{"compound": "CsCl-type RuAl(110) / 7.9 Cl atoms nm⁻² / CsCl-type RuAl(110)", "system": "listed in order from bottom to top, close-packed rows aligned in plane", "method": "r²SCAN", "remark": "an idealized interface", "mean Bader net charge q of the Cl atoms in the interfacial layer [e]": -0.64, "nearest-neighbor Cl-Al distance (shortest) [Å]": 2.45, "nearest-neighbor Cl-Ru distance (shortest) [Å]": 2.40}